DFT results

When isolated Mg atom on defective free-standing ML 1H-TaS2 (one V_S, upper S sublayer) (at the saddle point for penetration through the sheet) is calculated with rev-vdW-DF2, the height above the mid-plane of the sheet is 0.04 Å, the q_Bader(Mg) is 1.61 e, the Hirshfeld magnetic moment of Mg is 0.00 μB, the total magnetic moment is 0 μB, the nearest-neighbour Mg–S distance is 2.33 Å and the nearest-neighbour Mg–Ta distance is 3.04 Å.
When the reaction O-H* + Zr(NMe2)4 → O-Zr(NMe2)3* + HNMe2 (Zr(NMe2)4 = tetrakis(dimethylamido)zirconium) at a full inhibitor layer of (dimethylamino)trimethylsilane (bound by SiMe3(NMe2) + H* → SiC3H9* + C2H7N; 2.8 per nm²), less one molecule per cell, on a-SiO2 (4.1 OH/nm²) (at a gas pressure of 10 Pa, in a 1.45 nm² simulation cell) is calculated with transition-state theory on optB88-vdW//r2SCAN+rVV10 (remark: not checked against measurements; from a constrained structure, not a true saddle; one patch of a glass that a learned potential made; the slab has a lower form; with estimated vibrations), the common logarithm of the net per-site reaction rate in s⁻¹ at 150 °C, competition from other reactions ignored is 2.8, the common logarithm of the net per-site reaction rate in s⁻¹ at 250 °C, competition from other reactions ignored is 1.3 and the common logarithm of the net per-site reaction rate in s⁻¹ at 350 °C, competition from other reactions ignored is 0.2.
When C15 CuBe2 (grain-boundary-free, perfectly rough surfaces (p = 0), orientationally averaged) is calculated with RPBE + a Boltzmann size-effect model (remark: not checked against measurements; its bulk resistivity comes from a calculation that missed its lab check), the resistivity of a 5 nm wide square wire at 295 K is 31.1 micro-ohm cm, the resistivity of a 10 nm wide square wire at 295 K is 18.4 micro-ohm cm, the resistivity of a 20 nm wide square wire at 295 K is 11.9 micro-ohm cm and the resistivity of a 50 nm wide square wire at 295 K is 7.91 micro-ohm cm.
When the HF/wz-ZnO(10-10) adsorption system (0.7 molecules nm⁻², initially bare surface) (1.34 nm² supercell) is calculated with r2SCAN+rVV10, the average Bader charge, before surface modification, on surface Zn atoms that receive 1 added F is 1.24 e, the q_Zn from Bader analysis, averaged over surface Zn with 1 bonded added F, after modification is 1.34 e, the pre-modification average Zn–O back-bond distance (bonds that remain unbroken) at surface Zn sites that bind 1 added F is 1.888 Å and the dbb(Zn–O), mean over intact back bonds, after modification, surface Zn bonded to 1 added F is 1.972 Å.
We ran RPBE on the Σ9 (111)/(-1-15)[1-10] asymmetric tilt grain boundary in CsCl-type NiAl (remark: not checked against measurements) and found that its work of separation, W_sep is 3.04 J/m2.
We ran LAK on r2SCAN geometries on an O atom (bonded to 1 In, 1 Ga and 1 Zn; to 1 In and 2 Ga without the defect; 3.13 Å from the defect) at an O vacancy (charge +2; the missing O was bonded to 3 In and 1 Ga; nearest metals Ga at 2.1 Å, In at 2.3 Å, In at 2.4 Å, In at 2.8 Å and Zn at 2.9 Å) in amorphous multicomponent oxide with In, Ga and Zn cations in a mole ratio of 3:2:1 (remark: such values missed their lab check; a learned potential made the glass; includes a lasting rearrangement of the glass) and found that its ¹⁷O C_Q is 4.50 MHz.
We ran r2SCAN ΔSCF on r2SCAN+rVV10 geometries on a surface Y atom (bonded to 6 O, and to Cl of the adsorbate; 1.2 Å below the adsorbate-free surface's top heavy atom) beside the adsorbed product of the step O-H* + HfCl4 → O-HfCl3* + HCl on hydroxylated bixbyite Y2O3(111), with 3.1 bridging OH per nm² (coverage 0.52 per nm²) (remark: its lab check passed, but had no case like this; the product may have lower forms; less sure for a transition metal in a compound) and found that its Y 3d5/2 CLS relative to the substrate component is 0.75 eV, its initial-state contribution to the substrate-referenced yttrium 3d5/2 binding-energy shift is 0.76 eV and its final-state contribution to the Y 3d5/2 core-level shift relative to the substrate peak is -0.01 eV.
We ran r2SCAN+rVV10 on the antipolar Pbca phase of Hf0.5Zr0.5O2 with La substituted on 6.25% of the cation sites and 1.56% of the O sites vacant for charge compensation (εxx = εyy = -2% referred to the polar phase's (001) plane, this phase's own lowest-energy orientation, one SQS realization, Hf15Zr15La2O63) and found that its effective coordination number of lanthanum is 6.5, its average bond distance of La to its bonded neighbors is 2.389 Å, its effective coordination number of hafnium is 6.7, its average bond distance of Hf to its bonded neighbors is 2.134 Å, its effective coordination number of zirconium is 6.6 and its average bond distance of Zr to its bonded neighbors is 2.146 Å.